Computed values

[r²SCAN+U] trivanadium pentoxide in Cc: density ρ = 4.69 g cm⁻³, energy above the lowest-energy combination of other phases = -9 meV per atom [observed: V3O5 (low-temperature phase, P2/c): density 4.72 g/cm³ (298 K, calculated from X-ray cell)]
[r²SCAN+U] Cs2NiFeO4 in P2_1/c: ΔE_f = -1.47 eV/atom
[r²SCAN+U] LiFeP2O7 in P21, (001) surface: specific surface energy = 0.92 J/m^2
[r²SCAN+U] AuHfTiO5 in Pmmn: maximum local magnetic moment = 0.41 μ_B, saturation magnetization = 0.00 T, lowest energy among non-FM spin configurations, referenced to FM = -57 meV per magnetic atom